Simulation summary

magnesia, complex formed by a N-for-O substitution and a N-for-O substitution, charge -1, spin 1/2, about D2h symmetry, nucleus: Mg with 2 N at 2.09 to 2.10 Å and 4 O at 2.11 to 2.16 Å, 2.09 Å from the atom with the most spin, mean of 2 alike by hybrid DFT (HSE06) (remark: the isotropic part lacks core polarization) → isotropic ²⁵Mg hyperfine coupling a 10.4 MHz, axial ²⁵Mg hyperfine coupling b (A∥ = a + 2b) -0.82 MHz